Calculated properties

Calculations on the etch step (*O)2SiF2 + HF(g) → (*O)SiF3 + *OH (HF breaking the Si-O back bond; once the site has reacted with 2 HF) on α-quartz SiO<sub>2</sub>(0001), fully dehydroxylated, Si–O–Si bridged (periodic slab with a lateral area of 1.44 nm²) with transition-state theory on HSE06-D3(BJ)//r2SCAN+rVV10 with a CCSD(T) cluster correction (remark: r2SCAN+rVV10 missed its lab check on barriers) yield a common logarithm of the rate in s⁻¹ per empty site for crossing the barrier from the gas at 1 Torr and 25 °C of -11.7, a common logarithm of the rate in s⁻¹ per empty site for crossing the barrier from the gas at 1 Torr and 250 °C of -6.0, a common logarithm of the rate in s⁻¹ per empty site for crossing the barrier from the gas at 1 Torr and 600 °C of -2.8, a log base 10 of the per-second reaction rate constant of the adsorbed species at 25 °C of -5.3 and a log base 10 of the per-second reaction rate constant of the adsorbed species at 250 °C of 1.5.
Calculations on the etch step (*Si)3SiCl + H2O(g) → (*Si)3Si(OH) + HCl(g) (H2O replacing Cl) on Si(111), with one Cl on each top Si atom (1.15 nm² cell) with transition-state theory on HSE06-D3(BJ)//r2SCAN+rVV10 with a CCSD(T) cluster correction (remark: r2SCAN+rVV10 missed its lab check on barriers) yield a common logarithm of the rate in s⁻¹ per empty site for crossing the barrier from the gas at 1 Torr and 25 °C of -18.6, a common logarithm of the rate in s⁻¹ per empty site for crossing the barrier from the gas at 1 Torr and 250 °C of -10.0 and a common logarithm of the rate in s⁻¹ per empty site for crossing the barrier from the gas at 1 Torr and 600 °C of -5.3.
With transition-state theory on HSE06-D3(BJ)//r2SCAN+rVV10 with a ωB97M-V cluster correction, we obtain for the reaction SnCl4(g) → SnCl3* + Cl* (dissociative adsorption) at the two atoms of one dimer (bare Ge and bare Ge) on Ge(001)-(2×1) with all other surface sites capped by Cl (2.56 nm² slab cell) (remark: r2SCAN+rVV10 missed its lab check on barriers) a lg(r/s⁻¹) per free surface site, gas → TS, 1 Torr, 400 °C of 4.1, a lg(r/s⁻¹) per free surface site, gas → TS, 1 Torr, 500 °C of 3.7, a log10[k(300 °C)/s⁻¹], starting from the adsorbed state of 9.4, a log10[k(400 °C)/s⁻¹], starting from the adsorbed state of 9.8 and a log10[k(500 °C)/s⁻¹], starting from the adsorbed state of 10.1.